Calculated properties

formula, symmetry, case, theory, remark, surface energy [J/m²]
NiGa, #198, "(201) face, no spin", r²SCAN, -, 1.72
ZrNiAsH, #187, "(11-21) face, no spin", r²SCAN, -, 1.15
LiSi2B, P42/nmc, (201) surface, r²SCAN, -, 1.56
ScCo2Si, Fm-3m, (110) surface, r²SCAN, -, 1.82
K14(TeSe2)(PO4)4, #1, (1-11) face, r²SCAN, -, 0.33
MgMnNi4, F-43m, (100) surface, r²SCAN, -, 2.01
MnPdGe, #62, (100) face, r²SCAN, -, 1.11
MnFe2F8, Cmmm, (100) surface, r2SCAN+U, -, 0.39
BaBiPdNbO6, #146, (01-15) face, r²SCAN, may be polar, 0.70
Mn4GaGe, #129, (100) face, r²SCAN, -, 1.40
palmierite-type Sr3V2O8, -, (0001) face, r²SCAN, -, 0.81
Pd5Se, C2/m, (21-1) surface, r²SCAN, -, 0.85
Co3MoN4, #215, "(221) face, no spin", PBEsol, -, 1.26
SrGdMnFeO6, #4, (112) face, r2SCAN+U, may be polar, 1.39
La2Co3NiB4, #21, "(041) face, no spin", r²SCAN, -, 1.98
Ti2NbV, #44, (105) face, r²SCAN, -, 2.13
Ti2TaC3, #62, (203) face, r²SCAN, -, 1.70
Mn6AlSb, P4/mmm, (001) surface, r²SCAN, -, 1.10
NbVSe6, Pm, (10-2) surface, r2SCAN+rVV10, -, 0.23
HgCd2Te3, #44, (130) face, r²SCAN, -, 0.27
Zn2SiO4 phase III, -, (011) face, PBEsol, -, 0.79
LiZn2FeS4, #26, (100) face, r²SCAN, perhaps lowered by a distortion, 0.52
BaSO4, #62, (210) face, r²SCAN, -, 0.40
CdBr3Cl2, P-1, (-122) surface, r2SCAN+rVV10, may be polar, 0.27